WSeS (space group P-6m2), +2.4% biaxial strain in the (0001) plane by PBE+D3(BJ) => volume per atom 19.4 Å^3/atom
Fe9NiPd2 (space group P4/mmm) by EAM (force field) (remark: doubtful: it relaxed to a cell whose proportions differ from the given one's by over 8%) => volume per atom 12.1 Å^3/atom